We ran r2SCAN meta-GGA on a Zn atom (with a share of the trapped electrons; neighbours O at 1.89, 1.98 and 2.00 Å; nearest metal In at 2.68 Å; 2.27 Å from the defect) at an O vacancy holding one H (charge -1; as H on metal; the missing O was bonded to 1 In, 1 Ga and 2 Zn; nearest metals Ga at 2.0 Å, In at 2.1 Å, Zn at 2.3 Å, Zn at 2.4 Å and In at 3.6 Å) in amorphous InGaZnO4 (remark: such values missed their lab check; a learned potential made the glass; it may ionize in a larger cell; metals trap two of the electrons, and in HSE06 such forms are almost never as stable as charge +1) and found that its ⁶⁷Zn C_Q is -24.9 MHz and its ηQ is 0.40.